PBEsol on HSE06 geometries gives Al on Si's site next to interstitial O in diamond cubic Si (Fd-3m) (charge 0, spin 1/2, about Cs symmetry, nucleus: Si with 3 Si at 2.32 to 2.35 Å and 1 Al at 2.39 Å, 4.17 Å from the atom with the most spin, mean of 2 alike) (remark: this charge is never the stable one; probably depends on the cell's size; sensitive to the k-mesh) an integrated spin magnetization in the atom's Voronoi volume of 0.021 electrons.